ordered Sr0.5Ca0.5MoO4 in I-4
functional: TASK
effective mass of electrons: 3.11 m₀

ScPdGa in P-6m2
functional: DFT-PBEsol
volume per atom: 16.9 Å3/atom

MnBiS2Br (100) in C2/m, 6.2-Å-thick slab
functional: r2SCAN+rVV10
remark: not the ground state
E_vac − E_CBM: 3.96 eV

Hf3Rh2PdAl3 in P31m
functional: DFT-r2SCAN
density of states N(E) averaged over approximately EF ± 0.4 eV: 0.440 states/eV per atom

SrReF6 (110) in Fm-3m, 9.2-Å-thick slab
functional: DFT-r2SCAN
surface energy σ: 0.57 J/m²

FeCo2PtNi4 in P4mm, neutral Ni-on-Pt antisite, 32-atom cell, from the pure elements
functional: DFT-r2SCAN
formation energy: 0.44 eV

Cs2ZnSi in Cmcm, neutral vacancy on the Si sublattice, 32-atom cell, chemical potentials of the pure elements
functional: DFT-r2SCAN
formation energy: 1.80 eV

LaPtCu4 in F-43m, Ga substitutional on Pt, site fraction 1/4
functional: DFT-PBEsol
density of states N(E) averaged over approximately EF ± 0.4 eV: 0.443 states/eV per atom